Calculated properties

* V_O near the interface of SiO$_{2}$ on Si$_{0.75}$Ge$_{0.25}$(001), Si$_{0.75}$Ge$_{0.25}$ lattice-matched in plane to Si, d = 0.4 Å from interface 1 into a-SiO$_{2}$, local coordination 2 × Si: HSE (remark: one site in one model; this method missed its lab check) effective U for charge state +1 -2.74 eV
* Si$_{2}$Cl$_{6}$ on Si-terminated NbSi$_{2}$(10$\bar{1}$2) with a preadsorbed CH$_{3}$ density of 6.5 × 10¹⁴ cm⁻², slab cell with a surface area of 1.53 nm²: rev-vdW-DF2 (remark: this method missed its lab check on clean surfaces; the surface itself rearranges; may include a further rebuilding of the surface) adsorption energy, with more negative values meaning stronger binding -0.49 eV, adsorption energy relative to that on the clean surface (positive = destabilized) 0.03 eV
* zincblende AlAs, point defect Se$_{\mathrm{As}}$, ground-state structure at each charge state q: DD-r²SCAN (remark: not checked against measurements) principal value of the isotropic elastic dipole tensor, P, for q = +1 and E$_{F}$ = E$_{VBM}$ (positive = expansive) 0.4 eV
* cubic Y2O3 (Ia-3), Hf on Y's site next to Zr on Y's site, charge +1, spin 1/2, on the Y site with 6 O at a mean 2.28 Å and the Y site with 6 O at a mean 2.28 Å, about C1 symmetry, nucleus: O with 1 Hf at 2.09 Å, 1 Zr at 2.21 Å and 2 Y at 2.37 to 2.44 Å, 2.21 Å from the atom with the most spin: HSE site-projected net spin of p character (PAW sphere) 0.013 electrons
* beta-Si$_{3}$N$_{4}$ (P6$_{3}$/m, #176), B$_{\mathrm{Si}}$-Ti$_{\mathrm{Si}}$ associate, ground-state structure at each charge state q: HSE (remark: the pair may not be bound; not checked against measurements) trap level E$_{t}$ − E$_{v}$ (2−/−) 4.08 eV, ∂(ε(-1/-2) − E$_{VBM}$)/∂P 20 meV/GPa, linear pressure coefficient of E$_{CBM}$ − ε(-1/-2) -6 meV/GPa
* reaction AlH2(N(CH3)3)* → AlH2* + N(CH3)3* on Al/Cu-terminated θ-CuAl2(101): harmonic transition-state theory on optB88-vdW//rev-vdW-DF2 (remark: the same calculation in rev-vdW-DF2 missed its lab check on barriers) log10 of the forward rate coefficient in s⁻¹ at 200 °C 7.4, log10 of the forward rate coefficient in s⁻¹ at 300 °C 8.5, log10 of the forward rate coefficient in s⁻¹ at 400 °C 9.4, log₁₀(k_−1/s⁻¹), reverse step, per site with θ = 1 for each reacting adsorbate, T = 300 °C 8.7
* amorphous HfO2 with 6.7 OH per nm², then modified (added HCl: 5.0 per nm²), recoil ejection of HfCl2 from the surface, outward normal recoil of the whole HfCl$_{2}$ group, 4 Hf-O and 1 Hf-Cl bonds to the surface, Hf 1.85 Å below the highest atom, 1.19 nm² cell at 0 K: r²SCAN molecular dynamics (remark: not checked against measurements; may be off, as the trajectory didn't conserve energy well; a learned potential made the glass) residual outward E$_{trans}$ of escaped HfCl$_{3}$(OH) (est., E$_{recoil}$ = 7.127 eV) 0.15 eV
* layered hexagonal AlN co-doped with 4.17 cat% Li and 4.17 cat% P, held flat, zero external stress, random alloy modelled by one Al$_{44}$Li$_{2}$P$_{2}$N$_{48}$ SQS: r²SCAN+rVV10 effective coordination number of Al 4.6, mean Al bond length 1.938 Å, effective coordination number of Li 4.7, mean Li bond length 2.045 Å, effective coordination number of P 4.3, mean P bond length 1.747 Å
* rhombohedral perovskite LaAlO$_{3}$, point defect Fe$_{\mathrm{Al}}$, ground-state structure at each charge state q: HSE (remark: rough, as the host's stress is far from linear; the supercell may bias an open shell's anisotropy; not checked against measurements) rate of change of the formation energy with equibiaxial tensile strain in (001), charge -1, Fermi level at the top of the valence band -267 meV/%, dE_f/dε (uniaxial stress ∥ [100], tensile ε > 0, q = -1, E$_{F}$ = E$_{VBM}$) -59 meV/%
* SnSSe (S-Sn-Se from the bottom) on HfSe$_{2}$ bilayer in AbC AbC stacking, sites labeled bottom to top, uppercase for anions and lowercase for cations, strained to the same lattice parameter: HSE06 on r²SCAN+rVV10 geometries (remark: not checked against measurements) calculated energy band gap 0.93 eV
* otherwise H-covered 3C-SiC(001)-2×1, reaction SiH3Cl(g) → SiH3* + Cl* (dissociative adsorption) at the two atoms of one dimer (bare Si and bare Si), in-plane supercell area 1.52 nm²: r²SCAN+rVV10 length of the newly formed Si-Si bond in the product 2.37 Å, r(Cl-Si), bond formed, in the product geometry 2.07 Å
* surface step CHCHCHCHCH* + O* → CHCHCCHCH* + OH* on the (100) face of iridium: rev-vdW-DF2 (remark: this method missed its lab check; a lower path, on which other bonds change too, may exist) activation energy relative to the separately adsorbed reactants 1.42 eV
* reaction ScI* → Sc* + I* on Sc/Si-terminated ScSi(010) (axes c < a < b): RPBE//rev-vdW-DF2 (remark: this method puts whole depositions too far uphill) surface reaction energy ΔE, each adsorbate in its own cell 0.39 eV
* bimolecular surface reaction of WCl$_{5}$ and AlH$_{3}$Cl adsorbates to WHCl$_{5}$ and AlH$_{2}$Cl adsorbates on the (110) face of tungsten: harmonic transition-state theory on optB88-vdW//rev-vdW-DF2 (remark: the same calculation in rev-vdW-DF2 missed its lab check on barriers; a pose with a barely broken bond is lower; the path's real top is probably higher; only an estimate, as no saddle converged) log₁₀(k_−1/s⁻¹), reverse step, per site with θ = 1 for each reacting adsorbate, T = 300 °C 13.1
* amorphous 3:2:1 indium-gallium-zinc oxide, O atom (neighbours Ga at 1.86 Å (which has 4 O), Ga at 1.98 Å (5 O), In at 2.18 Å (6 O), In at 2.26 Å (5 O); 3.97 Å from the defect) at an O vacancy (charge 0; the missing O was bonded to 2 In and 1 Ga; nearest metals In at 1.7 Å, In at 1.9 Å, Ga at 2.6 Å, Ga at 3.1 Å and Ga at 3.4 Å): LAK ΔSCF on r²SCAN geometries (remark: not checked against measurements; a learned potential made the glass) core-electron binding energy shift ΔCEBE of O 1s from the O mean in the defect-free film 0.04 eV
* clean (001)-oriented C54 TiSi$_{2}$ surface, Si atom (bonded to 2 Si and 2 Ti of the surface) of reacted SiCl2 (split into Si (on Si and Ti) and 2 × Cl (on Ti)), adsorbate coverage of 0.64 per nm²: PBEsol ΔSCF on r²SCAN+rVV10 geometries (remark: its lab check passed, but had no case like this; the thin slab distorts; the surface is metastable, as it has a lower form; other products may be lower) Si 2p3/2 binding energy (referenced to the Fermi level, calibrated to one measured line) 98.52 eV, Si 2p3/2 relative binding energy (substrate line set to zero) -0.63 eV
* a shorted capacitor of polar (Pca21) Hf0.5Zr0.5O2 (111) between Pt(111) electrodes, 6 cation planes thick, ordered alloy, fcc Pt strained to fit the film, abrupt single-domain model, polarization counted from cubic fluorite, with La in place of all the outermost cations and 1/2 O removed for each outermost cation at its top interface, polarized toward the top interface: r²SCAN+rVV10 (remark: not checked against measurements; an electrode reconstructed) polarisation perpendicular to the film for its central atomic structure at E = 0, relative to Fm-3m fluorite 38.1 μC/cm2, electric flux density D at mid-thickness of the film 39.8 μC/cm2, through-thickness strain in the middle of the film relative to bulk strained to the same in-plane lattice 0.1 %
* the reaction Al(iPr-amd)I2* → Al(iPr-amd)I* + I* on Al/Cu-terminated η2-CuAl(001) (axes b < c < a), iPr-amd: N,N'-diisopropylacetamidinate: optB88-vdW//rev-vdW-DF2 (remark: this method puts whole depositions too far uphill) surface reaction energy ΔE, each adsorbate in its own cell -0.55 eV
* diamond cubic Si, In$_{\mathrm{Si}}$-S$_{\mathrm{Si}}$ associate, spin-polarized, total moment 0 μB at charge state +1 and 1 μB at charge state 0: r²SCAN (remark: from an extrapolated curve; such barriers missed their lab check, and real ones can be far lower) height of the crossing point above the initial-state minimum in the configuration coordinate diagram, electron capture at q = +1 0.11 eV
* non-crystalline Ga-Zn oxide of metal composition Ga:Zn = 1:5, O atom (bonded to 1 Ga and 2 Zn at 1.84 to 1.91 Å), non-defective cell, melt-quench realization 4: HSE06 on r²SCAN geometries (remark: such values missed their lab check; a learned potential made the glass) nuclear quadrupole coupling constant C_Q of ¹⁷O 5.54 MHz
* Nb substituting for one Rh atom 2.2 Å beneath the stepped Rh(211) surface: RPBE on rescaled rev-vdW-DF2 geometries (remark: the same calculation in rev-vdW-DF2 missed its lab check on pure metals) substitutional formation energy E$_{form}$ (Nb supplied by solid niobium, Rh removed to solid rhodium) -2.12 eV, ΔE$_{seg}$ (this site minus the equivalent site at 4.5 Å depth) -0.47 eV
* complex between the products HfH$_{3}$I and HI of the gas-phase HfH$_{2}$I$_{2}$ + H$_{2}$ protolysis, spin multiplicity 1: ωB97M-V//ωB97X-D3(BJ) (remark: not checked against measurements) H(298 K) − ΣH(free reactants, 298 K) 154.2 kJ/mol
* Cl on the Cu site at the metastable θ-CuAl$_{2}$(001) (Al-terminated)‖WC-type TaN(0001) (Ta-terminated) coincidence interface, solute at an Cu site, 2.2 Å from the interface plane, 1.08 nm² of interface per solute atom, matching 3:15 surface unit cells, rotated 15°, TaN at 0.1% and -3.7% strain: r²SCAN (remark: not checked against measurements; an idealized interface, with no sites tried inside the TaN; the clean interface may be only metastable; may depend strongly on the coverage; the solute relaxes over 1 Å off that site) segregation energy from its most stable form, off the lattice sites beside an empty Cu site, in bulk CuAl2 (negative if bound) -1.36 eV
* hydroxyl-covered (0001) face of alpha-Al$_{2}$O$_{3}$ with 15.3 bridged OH groups/nm², band of the O-H stretch of OH bonded to two Al (3 modes per cell) at the reacting site after the step O-H* + (O)2MoF4* → (O)3MoF3* + HF (earlier: MoF6 binds at O-H and loses F as HF, then the grafted group loses F as HF to another O-H), 1.4 nm² per periodic cell: rev-vdW-DF2 (remark: such values missed their lab check in r2SCAN+rVV10; the product may have lower forms) intensity-weighted harmonic frequency ΣI_iω_i/ΣI_i 3675 1/cm